First-principles data

formula & space group & theory & share of O p in the states at the Fermi level [%] \\
\hline
NaCuPdO4 & P2/m & r2SCAN meta-GGA & 59 \\
cubic AgBaO₃ & Pm-3m & r2SCAN meta-GGA & 87 \\
cubic AgPdO₃ & Im-3 & r2SCAN meta-GGA & 40 \\